First-principles data

[r²SCAN] Ti solute at the Σ3 (112)[1-10] STGB in fcc Cu, areal solute density 1/0.63 nm⁻² (remark: this method missed its lab check): segregation energy from a substitutional site in bulk Cu (negative if bound) (most stable site) = -0.21 eV
[r²SCAN] S segregant at the Ta-terminated Cu(111)/WC-type TaN(0001) coincidence interface, lowest-energy interstitial site, 1 solute per 0.66 nm², 4:3 surface-cell coincidence, twist 30°, TaN strain -0.6% and -0.6% (remark: not checked against measurements; an idealized interface, with no sites tried inside the TaN): segregation energy from a substitutional site in bulk Cu (negative if bound) = -0.36 eV